Calculated properties

Formula	Space group	Functional	Mean nearest-neighbour (NN) distance of rubidium for a coordination number of 12 [Å]	Mean nearest-neighbour (NN) distance of cesium for a coordination number of 12 [Å]
Cs<sub>3</sub>RbPd<sub>2</sub>C<sub>4</sub>	Cm	DFT-PBEsol	3.571	3.608